Calculated properties

Calculations on the (110) tetragonal SrGa₄ surface (I4/mmm) with PBE yield a work function φ of 3.59 eV.

Calculations on the (100) NaCl-type cerium(III) nitride surface with PBE yield a work function φ of 1.75 eV.

Calculations on the (130) surface of BaGe2 (P6/mmm) with r²SCAN+rVV10 yield a work function φ of 3.06 eV.

Calculations on the (001) tetragonal TbTc₂Si₂ surface (I4/mmm) with r2SCAN yield a work function φ of 2.70 eV.